initially bare ZrN(100), after adsorbing 2.4 H per nm², reaction 1/2 H2(g) → H(surface), 0.84 nm² cell / r2SCAN+rVV10 (remark: not checked against measurements) / integral reaction energy at this coverage, averaged from zero coverage -0.22 eV / mean energy of reaction for raising the coverage from 1.2 per nm² to this value -0.17 eV
hexagonal La$_{2}$O$_{3}$(0001), originally bare, after O-to-Cl substitution of 0.8 O per nm² at 2 Cl per replaced O, reaction O(surface) + 2 HCl(g) → 2 Cl(surface) + H2O(g), 1.20 nm² slab cell / r2SCAN+rVV10 (remark: not checked against measurements) / integral reaction energy at this coverage, averaged from zero coverage -2.68 eV
SiO$_{2}$(101) (α-cristobalite, starting termination 4.9 F/nm², then O → 2 F at 1.8 sites/nm²), reaction O(surface) + 2 HF(g) → 2 F(surface) + H2O(g), 1.63 nm² slab cell / r2SCAN+rVV10 (remark: not checked against measurements) / integral reaction energy at this coverage, averaged from zero coverage -0.88 eV / mean energy of reaction for raising the coverage from 1.2 per nm² to this value -0.90 eV
Si(111) bearing one H per top Si atom, following adsorption of 6.9 H per nm², reaction 1/2 H2(g) → H(surface), 1.15 nm² slab cell / RPBE//r2SCAN+rVV10 (remark: r2SCAN+rVV10 missed its lab check on metals; a rebuilt layer, which a real surface needn't reach) / mean energy of reaction for raising the coverage from 5.2 per nm² to this value 0.30 eV
O adsorbed on clean GaAs(110), coverage 4.4 nm⁻², reaction H2O(g) → O(surface) + H2(g), 1.35 nm² slab cell / RPBE//r2SCAN+rVV10 (remark: r2SCAN+rVV10 missed its lab check on metals; a rebuilt layer, which a real surface needn't reach) / integral reaction energy at this coverage, averaged from zero coverage 0.21 eV
initially clean rutile GeO$_{2}$(110) with 2.8 adsorbed HCl molecules per nm², reaction HCl(g) → HCl(surface, split or whole), 1.07 nm² slab cell / rev-vdW-DF2//r2SCAN+rVV10 (remark: not checked against measurements; sensitive to the slab's thickness) / integral reaction energy at this coverage, averaged from zero coverage -1.54 eV / mean energy of reaction for raising the coverage from 1.9 per nm² to this value -1.48 eV
initially clean bixbyite Y$_{2}$O$_{3}$(111) after adsorption of 3.1 HBr/nm², reaction HBr(g) → HBr(surface, split or whole), 1.94 nm² slab cell / HSE06//r2SCAN+rVV10 (remark: not checked against measurements; a rebuilt layer, which a real surface needn't reach) / integral reaction energy at this coverage, averaged from zero coverage -2.63 eV / mean energy of reaction for raising the coverage from 1.5 per nm² to this value -2.03 eV
initially unpassivated 4H-SiC(11-20) with 22.4 nm⁻² adsorbed O, reaction O(g) → O(surface), 1.07 nm² slab cell / r2SCAN+rVV10 (remark: this method missed its lab check on metals; a lower structure may exist; a rebuilt layer, which a real surface needn't reach) / integral reaction energy at this coverage, averaged from zero coverage -6.47 eV
GaN(0001) at 3 F per 4 top-layer Ga, in which 1.0 N atoms per nm² have each been replaced by 3 F, reaction N(surface) + 3 HF(g) → 3 F(surface) + NH3(g), 1.05 nm² slab cell / r2SCAN+rVV10 (remark: not checked against measurements; a rebuilt layer, which a real surface needn't reach; the polar slab has an unscreened field) / integral reaction energy at this coverage, averaged from zero coverage -3.36 eV
initially bare Ag(111), after adsorbing 3.5 S per nm², reaction H2S(g) → S(surface) + H2(g), 0.86 nm² cell / RPBE//r2SCAN+rVV10 (remark: r2SCAN+rVV10 missed its lab check) / integral reaction energy at this coverage, averaged from zero coverage 0.05 eV
I adsorbed on clean InP(110), coverage 8.2 nm⁻², reaction I(g) → I(surface), 1.47 nm² slab cell / RPBE//r2SCAN+rVV10 (remark: r2SCAN+rVV10 missed its lab check on metals; a rebuilt layer, which a real surface needn't reach) / integral reaction energy at this coverage, averaged from zero coverage -1.68 eV
Ge(111), with one H on each top Ge atom, after replacing 2.4 H per nm² by Cl, reaction H(surface) + HCl(g) → Cl(surface) + H2(g), 1.25 nm² cell / RPBE//r2SCAN+rVV10 (remark: r2SCAN+rVV10 missed its lab check on metals) / integral reaction energy at this coverage, averaged from zero coverage -0.55 eV / mean energy of reaction for raising the coverage from 0.8 per nm² to this value -0.54 eV
H-covered Ir(111) at a coverage of 15.7 H atoms/nm², starting from the clean surface, reaction 1/2 H2(g) → H(surface), 0.76 nm² slab cell / rev-vdW-DF2//r2SCAN+rVV10 (remark: r2SCAN+rVV10 missed its lab check) / integral reaction energy at this coverage, averaged from zero coverage -0.45 eV / mean energy of reaction for raising the coverage from 11.8 per nm² to this value -0.43 eV
Cl-covered Rh(111) at a coverage of 5.4 Cl atoms/nm², starting from the clean surface, reaction Cl(g) → Cl(surface), 0.75 nm² slab cell / RPBE//r2SCAN+rVV10 (remark: r2SCAN+rVV10 missed its lab check; r2SCAN+rVV10's magnetism here may be an artefact) / integral reaction energy at this coverage, averaged from zero coverage -2.85 eV
initially bare tetragonal SrTiO3(001), SrO-ended, after replacing 7.4 O per nm² by S, reaction O(surface) + 1/2 S2(g) → S(surface) + 1/2 O2(g), 1.21 nm² cell / RPBE//r2SCAN+rVV10 (remark: not checked against measurements; a rebuilt layer, which a real surface needn't reach) / integral reaction energy at this coverage, averaged from zero coverage 1.46 eV
α-Al$_{2}$O$_{3}$(1-102) (initially bare) after replacement of 6.6 O/nm² with 2 Cl per O, reaction O(surface) + Cl2(g) → 2 Cl(surface) + 1/2 O2(g), 1.22 nm² slab cell / HSE06//r2SCAN+rVV10 (remark: not checked against measurements; a rebuilt layer, which a real surface needn't reach) / integral reaction energy at this coverage, averaged from zero coverage 0.22 eV